Simulation summary

RuAl (space group Pm-3m, cubic), vacancy-mediated migration of copper, on Ru's site, paired with a vacancy of Ru by r2SCAN → q_Bader(Cu) at the transition state -0.68 e, Cu magnetic moment at the saddle point 0.0 μ_B, V_rel (saddle point) 1.6 Å³, shortest Cu–Al separation in the transition-state geometry 2.63 Å, shortest Cu–Ru separation in the transition-state geometry 2.86 Å